Simulation summary

We ran r2SCAN's bands fitted to HSE06's (with spin-orbit coupling) on monoclinic ordered NaIn0.5Ga0.5Ge2 (Cc) (temperature: 600, bands: hse06, doping: 19) and found that its band gap Eg used in the calculation (HSE06 including spin–orbit interaction, overlap counted as negative) is 0.75 eV.